Calculated properties

rSCAN predicts that trigonal Nb3CoNi2Si3 (space group No. 156) has a DOS near E_F (about ±0.2 eV) of 0.481 states/eV per atom.

optB86b-vdW gives tetragonal Mn2PbAl (space group No. 123) (remark: doubtful: the cells may differ in a second way, such as a distortion that only some of them made, so their differences needn't come from the stated change) an E_form of 0.3 eV/atom.